{"compound": "LaScNb2O8", "space_group": "No. 82", "system": "ε_[001] = -1.5%, uniaxial", "method": "PBE", "remark": "doubtful", "mean electron effective mass [electron masses]": 2.18}
{"compound": "LiLu4AlSe8", "space_group": "F-43m", "system": "+1.2% biaxial strain in the (110) plane", "method": "PBEsol", "mean electron effective mass [electron masses]": 0.26}
{"compound": "TiSnS4", "space_group": "P3m1", "method": "LDA", "remark": "doubtful: the gap is so narrow that the bands may be inverted", "mean electron effective mass [electron masses]": 0.74}
{"compound": "ZnSeO3", "space_group": "No. 61", "system": "ε_[100] = +1.5%, uniaxial", "method": "PBEsol", "remark": "doubtful: the k-points may have missed a band edge, or a crossing of bands", "mean electron effective mass [electron masses]": 0.96}
{"compound": "NaBiTi2O6", "space_group": "No. 123", "method": "PBE", "remark": "doubtful", "mean electron effective mass [electron masses]": 0.71}
{"compound": "Ta3NbO10", "space_group": "No. 38", "system": "(001) in-plane biaxial strain of -3.6%, no out-of-plane cell relaxation", "method": "PBE", "mean electron effective mass [electron masses]": 1.30}
{"compound": "GeSi5N8", "space_group": "Pm", "method": "LDA", "mean electron effective mass [electron masses]": 0.50}
{"compound": "Cd6S3Se2Te", "space_group": "Cm", "system": "-1.5% uniaxial strain along [001], other dimensions held", "method": "PBEsol", "remark": "doubtful: the differences between the cells may be largely numerical noise or rounding", "mean electron effective mass [electron masses]": 0.08}
{"compound": "SiO2", "space_group": "P6422", "system": "+4.5% biaxial strain in the (0001) plane", "method": "MS2", "mean electron effective mass [electron masses]": 0.50, "measured": "SiO2 (amorphous): electron mass = 0.5 m_e (film, tunnelling effective mass, thermally grown thin oxide, Fowler-Nordheim tunnelling)"}
{"compound": "Ag3VO4", "space_group": "No. 2", "method": "PBEsol", "remark": "doubtful: it relaxed to a cell whose proportions differ from the given one's by over 8%", "mean electron effective mass [electron masses]": 1.23}
{"compound": "Mo2SeTe3", "space_group": "No. 156", "system": "+1.5% equibiaxial strain in (0001)", "method": "LDA", "mean electron effective mass [electron masses]": 0.80}
{"compound": "ScInGa2O6", "space_group": "No. 146", "method": "WC", "mean electron effective mass [electron masses]": 0.29}
{"compound": "InNO3", "space_group": "No. 160", "method": "PBE", "remark": "doubtful", "mean electron effective mass [electron masses]": 1.70}
{"compound": "SI2", "space_group": "No. 136", "method": "rSCAN", "remark": "doubtful", "mean electron effective mass [electron masses]": 0.44}
{"compound": "Bi2Te2S", "system": "sheet, +1% biaxial strain in its plane", "method": "PBE", "mean electron effective mass [electron masses]": 0.09}
{"compound": "Y2O3", "space_group": "No. 167", "system": "+1.5% equibiaxial strain in (0001)", "method": "GLLB-SC", "mean electron effective mass [electron masses]": 0.50}
{"compound": "MgGe2HfO5", "space_group": "No. 156", "method": "rev-vdW-DF2", "remark": "doubtful", "mean electron effective mass [electron masses]": 0.72}
{"compound": "PbBiFeTiO6", "space_group": "No. 44", "method": "r²SCAN", "mean electron effective mass [electron masses]": 1.53}
{"compound": "NaCuO", "space_group": "No. 139", "system": "-3% equibiaxial strain in (100)", "method": "PBEsol+U", "mean electron effective mass [electron masses]": 0.62}
{"compound": "Si2GeO6", "space_group": "No. 5", "system": "+2.4% equibiaxial strain in (001)", "method": "GLLB-SC", "mean electron effective mass [electron masses]": 0.59}
{"compound": "Pb2GaNbO6", "space_group": "No. 123", "system": "(100) in-plane biaxial strain of +1%, no out-of-plane cell relaxation", "method": "PBE", "remark": "doubtful", "mean electron effective mass [electron masses]": 0.41}
{"compound": "HfZrO4", "space_group": "No. 59", "system": "(001) in-plane biaxial strain of -3%, no out-of-plane cell relaxation", "method": "revTPSS", "mean electron effective mass [electron masses]": 0.96}
{"compound": "CsLaSn2O6", "space_group": "No. 121", "method": "PBEsol", "mean electron effective mass [electron masses]": 0.31}
{"compound": "HfZrCl8", "space_group": "No. 3", "system": "(001) in-plane biaxial strain of +1.5%, no out-of-plane cell relaxation", "method": "LDA", "remark": "doubtful", "mean electron effective mass [electron masses]": 4.88}